Computed values

ZrTaCN in R3m, +4.5% biaxial strain in the (0001) plane | DFT (PBE) | volume per atom 12.4 Å^3/atom
Na2Cl3 in R-3c | WC | computed band-gap energy 0.00 eV
nickel hydride in P4₂/mmc | DFT (PBEsol) | wavenumber of the lowest-lying optical phonon at the Brillouin zone centre (negative if imaginary) 82.59 cm⁻¹
TaWSSe₃ in P3m1, +0.75% biaxial strain in the (0001) plane | optB88-vdW | mean density of states in a window of roughly ±0.2 eV centred on EF 0.438 states/eV per atom | ΔE vs. the undeformed cell 1.658 meV atom⁻¹ | direction-averaged in-plane stress σip (positive for tension) 1.642 GPa
InGa2N3 in I-4m2, +2% biaxial strain in the (001) plane | GFN1-xTB (tight binding) | ΔE vs. the undeformed cell 4.263 meV atom⁻¹ | direction-averaged in-plane stress σip (positive for tension) 2.359 GPa
gallium selenide, 2D slab | SCAN (remark: without LO-TO splitting) | highest optical phonon frequency at Γ 314 cm⁻¹
HfTi3N2 in Amm2, +1% biaxial strain in the (010) plane, other dimensions held | DFT (PBE) | mean density of states in a window of roughly ±0.2 eV centred on EF 0.484 states/eV per atom
Ti₄CN₃ in C2/m | DFT (r2SCAN) | mean density of states in a window of roughly ±0.2 eV centred on EF 0.353 states/eV per atom